Crystal, Space group, Functional, dNN(Al–Cl) [Å], dNN(Gd–Cl) [Å]
GdAlCl6, "C2, no. 5", r²SCAN+rVV10, 2.32, 2.67